Calculated properties

formula	space group	case	theory	remark	result	experiment
β-GaN	-	(110) face, 6.4 Å thick film	DFT-PBE	-	computed band gap 1.7 eV	bulk GaN (zincblende, F-43m): band gap = 3.3 eV (0 K)
Co1 Si1	R3	Ga substituting for Si (site 2 of 2), +1.6% biaxial strain in the (111) plane, 1/16 doping	DFT-PBEsol	doubtful	M_tot per cell 0.304 μ_B; max. atomic spin moment ms 0.029 μ_B	-
C1 N1 Na1 O1	R3m	(11-20) face, 3.5 Å thick film	HSE06@PBE	-	ionization potential 7.6 eV	-
Cd1 Se1 Te1 Zn1	R3m	Bi substituting for Zn, 1 out of 7	DFT (LDA)	-	lattice parameter a 4.285 Å; c lattice constant 20.99 Å; average of the 4 shortest interatomic distances from the doping site 2.947 Å; lattice volume change on a per-atom basis 2.918 %	-
ordered Si0.5Ge2.5N4	Pm	C substituting for N (site 4 of 8), 1 out of 16	PBEsol+D3	-	M_tot per cell 1 μ_B; max. atomic spin moment ms 0.733 μ_B	-
TaMoS2Se2	P-6m2	As substituting for S, 1 in 8	PBE+D3(BJ)	-	ΔE_sub 2.4 eV	-
Na2 S1	-	(111)-oriented slab, approximately 11 Å thick, with Li on the outermost Na sites	DFT-PBEsol	-	conduction band minimum below the vacuum level 2.5 eV	-
Ru1 Se1 Te1	Pmn21	-	r²SCAN+rVV10	-	formation enthalpy -0.5 eV atom⁻¹	-